PBE predicts that a N-for-O substitution (N_O) (site 4 of 4) in monoclinic GeSi3O8 (space group No. 10) (12.5% N) has a unit-cell edge length a of 4.315 Å, a unit-cell parameter b of 2.771 Å, a c of 8.632 Å, an average nearest-neighbor distance at the 3-coordinate dopant site of 1.834 Å and a relative change in mean atomic volume of 1.730 %.

r²SCAN+rVV10 gives a Pb-for-Sb substitution (Pb_Sb) (site 1 of 3) in a sheet of BiSb3Se2Te4 (1 in 6) (remark: doubtful: the moment doesn't fit the electron count, so bands are partly filled on this k-mesh) a M_tot per cell of 0.793 μ_B and a largest local spin magnetic moment μ_spin of 0.073 μ_B.

PBEsol predicts that orthorhombic FeNi3B2(110) (space group No. 42) (3.6 Å film) (remark: not the ground state) has a net magnetic moment μ of 0.51 μ_B/atom.

MACE-MPA-0 (machine-learned potential) gives rhombohedral NiAgAl2 (space group No. 166) an elastic stiffness constant C44 of 30.89 GPa, a ν_VRH of 0.340, a speed of sound (longitudinal, polycrystalline) of 4.880 km s⁻¹, a S-wave velocity of the polycrystalline material of 2.403 km s⁻¹ and a Debye temperature (elastic) of 328.4 K.

WC predicts that cubic Cr3Te (space group No. 225) (remark: doubtful) has a density of states within about 0.2 eV of the Fermi energy of 1.022 states/eV per atom, a Fermi-surface average of v_F of 2.271 10⁵ m/s and a largest local spin magnetic moment μ_spin of 1.997 μ_B.

PBE+D3(BJ) predicts that a two-dimensional crystal of monoclinic W2MoS5Se (space group No. 8) (2 layers) has a calculated E_g^dir of 1.254 eV.

PBE gives Fe4Sb3AsS4 (space group P1) (remark: doubtful: it includes the strain energy of another functional's geometry) a mixing enthalpy with respect to P21/c FeSbS and P21/c FeAsS of 15.94 meV atom⁻¹.

HSE06@PBE predicts that orthorhombic Mg4ZnO5(010) (space group No. 71) (8.4 Å film) has a VBM depth below vacuum of 6.33 eV.

PBEsol gives a neutral Pt-on-Mg antisite in LiMgPt4 (space group P-6) (36-atom cell) an average nearest-neighbor outward relaxation at the defect site of -0.020 Å and a largest displacement magnitude among host-lattice atoms of 0.105 Å.

PBE+D3(BJ) gives Se substituting for S in SbSI (space group Pnma) (1 in 8) a unit-cell edge length a of 8.463 Å, a unit-cell parameter b of 4.062 Å, a c of 10.15 Å, an average nearest-neighbor distance at the 3-coordinate dopant site of 2.742 Å and a relative change in mean atomic volume of 0.899 %.

LDA predicts that fcc platinum has a density of states within about 0.2 eV of the Fermi energy of 1.784 states/eV per atom and a Fermi-surface average of v_F of 4.327 10⁵ m/s.

r2SCAN gives a (110) film of Cu (about 9 Å thick) a calculated energy band gap of 0.00 eV.

LDA predicts that delta-titanium mononitride(110) (5.9 Å film) has an electron work function of 3.68 eV. Experimentally, TiN (Fm-3m) has a work function of 3.74 eV (approximate value).

PBE predicts that the (100) surface of MgMnGe (space group P4/nmm) (5.8 Å film) has an average nearest-neighbor distance ⟨d_NN⟩ of 2.556 Å, a separation of the film's two opposite outermost atomic planes of 4.163 Å and a minimum distance between any two atoms of 2.435 Å.

PBEsol predicts that a slab cut parallel to the (110) plane of aluminum (about 7 Å thick, with Ag for the outermost Al) has an average nearest-neighbor distance ⟨d_NN⟩ of 2.690 Å, an out-of-plane distance between the outermost atoms of 5.365 Å and a distance from a substituent to the closest unsubstituted atom of the slab of 2.682 Å.

PET-OMat-S (machine-learned potential) predicts that tetragonal Ti2ZrCN2(110) (space group No. 107) (8.7 Å film) has an E_surf of 1.14 J m-2.

PBEsol predicts that trigonal magnesium silicon arsenide(11-20) (space group No. 156) (10.1 Å film) has a VBM depth below vacuum of 4.73 eV.

HSE06@PBE gives monoclinic Na5Cl3Br2(001) (space group No. 12) (12.8 Å film) an E_vac − E_CBM of 1.79 eV.

PBE gives cubic CdHg3Se4 (space group No. 215) a B_0 of 43 GPa.

MACE-MPA-0 (machine-learned potential) predicts that tetragonal Hf3C2N (space group No. 139) (remark: without LO-TO splitting) has a top zone-centre optical mode of 606 cm^-1.

PBE gives monoclinic In4P2AsSb(010) (space group No. 8) (10.7 Å film) an E_vac − E_CBM of 3.92 eV.

PET-OMat-S (machine-learned potential) predicts that an Ag-for-Cd substitution (Ag_Cd) in defect chalcopyrite cadmium aluminum selenide (space group No. 82) (1 in 5) has a ΔE_sub of 1.25 eV.

PBE predicts that orthorhombic Li2Ag2SO (space group No. 71) has a conduction-band effective mass of 0.35 m₀.

PBE predicts that a neutral Mg vacancy (6-fold site) in Li2Mg3As2S (space group P4/mmm) (32-atom cell, from the pure elements) (remark: doubtful) has an E_f of 2.47 eV.

PBE+D3(BJ) gives a two-dimensional crystal of rhombohedral CdHfCl6 (space group No. 146) (3 layers) (remark: doubtful: the reference from which the result counts may be unsound) an E_vac − E_CBM of 4.32 eV.

MACE-MPA-0 (machine-learned potential) predicts that a neutral missing Ti atom (v_Ti) (next to 2 C and 4 N) in orthorhombic Hf2Ti2CN3 (space group No. 25) (32-atom cell, from the pure elements) has an E_f of 4.13 eV.

HSEsol gives monoclinic ScCu2InO4(010) (space group No. 12) (4.9 Å film) a calculated E_g^dir of 1.874 eV.

optB86b-vdW gives tetragonal BaPbSn2O6 (space group No. 121) a conduction-band effective mass of 0.46 m₀.

PBEsol predicts that a Pb-for-In substitution (Pb_In) (site 1 of 2) in rhombohedral InGaP2 (space group No. 160) (1 in 8) has a unit-cell edge length a of 4.018 Å, a c of 39.54 Å, an average nearest-neighbor distance at the 4-coordinate dopant site of 2.622 Å and a relative change in mean atomic volume of 1.478 %.

r²SCAN+D3(BJ) gives a sheet of MoPI (space group P63mc) (3 layers) (remark: doubtful) an electron work function of 3.35 eV.

HSE03 predicts that a S-for-P substitution (S_P) (site 3 of 4) in rhombohedral Ga3Al2NP4 (space group No. 160) (6.25% S) (remark: doubtful) has a M_tot per cell of 0.250 μ_B and a largest local spin magnetic moment μ_spin of 0.014 μ_B.

PBEsol gives trigonal CV2(11-20) (space group No. 164) (4.3 Å film) an E_surf of 3.61 J m-2.